Calculated properties

[RPBE] lone V ad-atom on Ni(100) (remark: functionals disagree on its spin): nearest-neighbour distance to Ni at the preferred adsorption site = 2.27 angstrom, adsorption height at the most stable site, measured from the clean surface's topmost atom = 1.43 angstrom, Bader charge at the most stable site = 0.78 e, adatom local spin magnetic moment, magnitude, by Hirshfeld analysis at the energetically most favorable site = 1.49 μB